First-principles data

rVV10 gives BaSrTl4Te4 (space group P2/m) a minimum optical phonon frequency ω_min at the Γ point (imaginary modes negative) of 29.97 cm⁻¹.
PET-OMat-S (machine-learned potential) predicts that HfNbLiCuSn4 (space group Pmm2) has a minimum optical phonon frequency ω_min at the Γ point (imaginary modes negative) of 63.64 cm⁻¹.
r2SCAN gives α-V₂Mg₂O₇ (space group P2₁/c, #14) (under uniaxial strain of -3% in the [010] direction, other dimensions fixed) a minimum optical phonon frequency ω_min at the Γ point (imaginary modes negative) of 113.9 cm⁻¹.
PET-OMat-S (machine-learned potential) predicts that Pb3Cu2Zn2P4 (space group P-3m1) has a minimum optical phonon frequency ω_min at the Γ point (imaginary modes negative) of 23.55 cm⁻¹.
PET-OMat-S (machine-learned potential) predicts that orthorhombic TiZr₂TaN₂ (space group Amm2, #38) has a minimum optical phonon frequency ω_min at the Γ point (imaginary modes negative) of -92.55 cm⁻¹.
PET-OMAD-S (machine-learned potential) predicts that Sn2Mg2SeTe3 (space group R-3m) has a minimum optical phonon frequency ω_min at the Γ point (imaginary modes negative) of 52.21 cm⁻¹.
PBEsol gives CuAu-ordered CuGaS2 (space group P-4m2) a minimum optical phonon frequency ω_min at the Γ point (imaginary modes negative) of 82.71 cm⁻¹.
LDA predicts that monoclinic CdSr₂O₂I₂ (space group C2/m, #12) has a minimum optical phonon frequency ω_min at the Γ point (imaginary modes negative) of 60.85 cm⁻¹.
PBEsol gives cubic Fe₂NbSi (space group Fm3̄m, #225) a minimum optical phonon frequency ω_min at the Γ point (imaginary modes negative) of 221.4 cm⁻¹, a reflectance at 589 nm of 57.36 %, a 589 nm refractive index of 5.819, an optical extinction coefficient at a wavelength of 589 nm of 2.844, a 193 nm refractive index of 1.698 and an optical extinction coefficient at a wavelength of 193 nm of 2.447.
r2SCAN gives ScIn3C3 (space group P63/mmc) (on the lattice of ScGa3C3) a minimum optical phonon frequency ω_min at the Γ point (imaginary modes negative) of -40.32 cm⁻¹.
MACE-MPA-0 (machine-learned potential) gives orthorhombic TaMg₃Se₄ (space group Cmmm, #65) a minimum optical phonon frequency ω_min at the Γ point (imaginary modes negative) of 29.54 cm⁻¹.
AM05 predicts that tetragonal CdTa₂ (space group I4/mmm, #139) has a minimum optical phonon frequency ω_min at the Γ point (imaginary modes negative) of 146.0 cm⁻¹.